DFT results

| compound | symmetry | functional | result |
|---|---|---|---|
| MoCoRh₅Al | Pmmm, No. 47 | HSE06 | theoretical bandgap 0.00 eV |
| TaRu₃ | P6₃/mmc, No. 194 | r2SCAN+SOC | D(E) averaged from about 0.2 eV below to about 0.2 eV above E_F 1.128 states/eV per atom |